DFT results

crystal, system, method, remark, result
amorphous ZnSnO3, "reaction Zn-O + HCl → Zn-Cl + H-O of one molecule with one Zn-O bond, at one 2 Å bond picked for a low transition state and for a low product, with the attacked Zn bonded to 4 O, and the leaving O to 1 Zn and 2 Sn at angles of 102° and 117° to the bond, in the product", r2SCAN+rVV10, a learned potential made the glass; other bonds change too; the molecule falls apart with no barrier, d(Zn–O) between the attacked and leaving atoms 3.12 Å; Zn–Cl distance (attacked atom to the molecule's Cl) 2.35 Å; d(Cl_molecule–H_transferred) 2.06 Å; d(O_leaving–H_transferred) 0.98 Å
amorphous Zn2SiO4, "reaction Zn-O + H2 → Zn-H + H-O of one molecule with one Zn-O bond, at one 3.36 Å bond picked for a low transition state, with the attacked Zn bonded to 3 O, and the leaving O to 1 Si and 2 Zn at angles of 65°, 113° and 139° to the bond, in the product", r2SCAN+rVV10, a learned potential made the glass; other bonds change too; reducing the cations instead may be far more favourable; the attacked bond doesn't fully break, d(Zn–O) between the attacked and leaving atoms 2.96 Å; distance between the attacked Zn and the attacking H of the molecule 1.70 Å; d(H_attacking–H_transferred) 2.46 Å; d(O_leaving–H_transferred) 1.03 Å